First-principles data

GGA-PBEsol predicts that Ta3NbS10 (No. 1) has an energy of mixing from Ta2S5 and Nb2S5 in the C2/c structure of -0.229 meV/atom.